adsorbed Mg4 cluster on fully H-capped 4H-SiC(0001) (one Si–H bond per top-layer Si), lowest form found, unreacted with the surface
functional: PBEsol
remark: the same calculation in r2SCAN+rVV10 missed its lab check; a larger cell may hold a lower, longer shape
binding energy per atom against isolated adatoms (positive if bound): 0.44 eV
energy to detach one atom as an isolated adatom: 0.92 eV
energy per atom relative to the bulk metal: 1.22 eV
binding energy per atom against free atoms (positive if bound): 0.50 eV
energy to split into adsorbed clusters of 2 and 2 atoms: 1.31 eV

amorphous phase of In-Ga-Zn-O with 1:3:6 cation stoichiometry, Ga atom (bonded to 4 O at 1.82 to 1.87 Å) (the higher in coupling of 2 such), defect-free, quenched sample 8
functional: r2SCAN with semicore states
remark: such values missed their lab check; a learned potential made the glass
quadrupole coupling C_Q of ⁷¹Ga: 13.0 MHz

amorphous phase of In-Ga-Zn-O with 2:3:1 cation stoichiometry, O atom (bonded to 2 In and 1 Ga; 3.58 Å from the defect) at an O vacancy (charge +2; the missing O was bonded to 1 In, 1 Ga and 1 Zn; nearest metals Zn at 1.7 Å, Ga at 1.9 Å, In at 2.3 Å, Ga at 3.5 Å and Ga at 3.8 Å)
functional: LAK on r2SCAN geometries
remark: such values missed their lab check; a learned potential made the glass
quadrupole coupling C_Q of ¹⁷O: 5.99 MHz

solid C6H17BClN (SMILES CC[N+]([BH2-]Cl)(CC)CC), molecular crystal, space group P21, 2 formula units per primitive cell
functional: rev-vdW-DF2
mean B-Cl bond length: 1.897 Å
mean B-N bond length: 1.617 Å
shortest intermolecular B-H contact: 2.88 Å
shortest intermolecular H-H contact: 2.26 Å
shortest intermolecular C-H contact: 2.84 Å

sinoite (Si2N2O), pair made of B at the Si position and antisite N on the O sublattice, charge -1, spin 1/2, about C1 symmetry, nucleus: N with 1 B at 1.60 Å and 2 Si at 1.70 to 1.71 Å, 2.43 Å from the atom with the most spin
functional: r2SCAN on HSE06 geometries
quadrupole coupling eQVzz/h of ¹⁴N: -2.05 MHz
net spin on the atom (in its Voronoi cell): 0.067 electrons

AlSb (space group F-43m), recoiling Al atom, bonded to 4 Sb, 144-atom cell at 0 K, kicked along [-1 0.15 0.55], 46° from pointing at a bonded neighbour, on a line that passes 1.2 Å from the Sb atom 5.0 Å ahead, one trajectory after a recoil of 20.6 eV
functional: HSE06 on r2SCAN geometries
remark: not checked against measurements
potential energy over the perfect crystal's (at the trajectory's highest frame): 17.89 eV

bare TiN(100), ordered monolayer of the carboxylic acid C7H5F9O2 (R-COOH → RCOO* + ½ H2, R = 1H,1H,2H,2H-perfluorohexyl), 3.2 molecules per nm², 2 per cell
functional: rev-vdW-DF2
remark: this kind of calculation missed its lab check
monolayer thickness (from the uncoated surface's top atom to the molecules', not counting H): 9.2 Å

amorphous Ga-Zn oxide (Ga:Zn = 1:2), O atom (bonded to 2 Ga and 2 Zn; to 2 Ga and 1 Zn without the defect; 2.85 Å from the defect) at an O vacancy (charge 0; the missing O was bonded to 1 Ga and 3 Zn; nearest metals Zn at 1.6 Å, Zn at 1.7 Å, Ga at 1.8 Å, Zn at 2.3 Å and Zn at 3.5 Å)
functional: HSE06 on r2SCAN geometries
remark: such values missed their lab check; a learned potential made the glass
quadrupole coupling C_Q of ¹⁷O: 3.94 MHz